rev-vdW-DF2 predicts that SiH2CH3* → CH3* + SiH2* on Ni(111) (remark: not checked against measurements) has an energy of reaction with all species adsorbed separately of 0.44 eV.